formula & space group & method & mean atomic volume [Å³/atom] \\
\hline
trigonal As$_{3}$In$_{6}$NP$_{2}$ & No. 156 & GFN1-xTB (tight binding) & 25.4 \\
trigonal ordered CdS$_{0.25}$Te$_{0.75}$ & No. 156 & Stillinger-Weber (force field) & 31.5 \\